Calculated properties

PBEsol + spin-orbit coupling gives Ir₄Nb₃Ti (No. 123) a resistivity ρ at 300 K of 32.0 μΩ-cm.
HSE predicts that Rh₅InS₈ (No. 216) has a clamped-ion dielectric permittivity ε(∞) of 13.7, a refractive index (RI) of 3.70, a birefringence of 0.000, a below-gap reflectance of 0.330 and an electronic polarisability of 49.0 Å³ per formula unit.